Simulation summary

We ran DFT-r2SCAN on an ordered alloy with phosphorus at a site fraction x = 1/16 on the germanium sublattice of Ge (space group Fd$\bar{3}$m) (Ge$_{15}$P (R3m), uncharged cell) (remark: good to about 1 Å³) and found that its (V$_{alloy}$ − V$_{host}$) per P atom is 0.3 Å³.